{"formula": "rhombohedral La2Cu15Al2", "sg": "R-3m", "xc": "r²SCAN", "real relative permittivity (n² − k²) at 633 nm": -11, "ε2 at 633 nm": 12}
{"formula": "orthorhombic CaIn3Sn", "sg": "Cmcm", "xc": "r²SCAN", "real relative permittivity (n² − k²) at 633 nm": -11, "ε2 at 633 nm": 29}